Computed values

(100)-oriented Ba$_2$CdB$_2$O$_6$ surface [C2/m], d$_{slab}$ = 4.2 Å
functional: DFT-HSE06
electron affinity: 1.2 eV

Cs$_2$KI$_3$, (11$\bar{2}$0) slab, ≈10-Å-thick layer, film plane {110} in the underlying cubic frame, outermost Cs exchanged for Na
functional: DFT-PBEsol
electron affinity: 2.5 eV

Na4UO5 [I4/m], (001) surface, 4.6 Å film
functional: r2SCAN+rVV10
electron affinity: 2.1 eV

(10$\bar{1}$1)-oriented KSnF$_3$ surface [R$\bar{3}$], d$_{slab}$ = 21.4 Å
functional: DFT-r2SCAN
electron affinity: 1.1 eV

(11$\bar{2}$0)-oriented InAlPSb surface [R3m], d$_{slab}$ = 8.4 Å
functional: DFT-HSE06
electron affinity: 3.8 eV

MoSeTe, P$_{Te}$ in a sheet, sublattice concentration 1/12
functional: r2SCAN+D3(BJ)
remark: doubtful
electron affinity: 4.8 eV

Sr2Ca2Bi2S [I4/mmm], (100) surface, 5.2 Å film
functional: DFT-PBEsol
electron affinity: 2.3 eV

(010)-oriented double perovskite Ca$_2$CoTeO$_6$ surface, d$_{slab}$ = 8.4 Å
functional: DFT-r2SCAN
electron affinity: 4.8 eV

GaAlB2P4 [Cm], (010) surface, 5.2 Å film
functional: BEEF-vdW
electron affinity: 5.7 eV

MgWO$_4$ [C2/c], two-dimensional (2D) nanosheet, layer number N = 1
functional: r2SCAN+rVV10
electron affinity: 4.1 eV

(100)-oriented Hf$_2$N$_2$Se surface [Immm], d$_{slab}$ = 7.1 Å
functional: DFT-HSE06
electron affinity: 2.3 eV

Zr2TiSn2Se10 [C2/m], sheet, 2 layers
functional: r2SCAN+D3(BJ)
electron affinity: 5.5 eV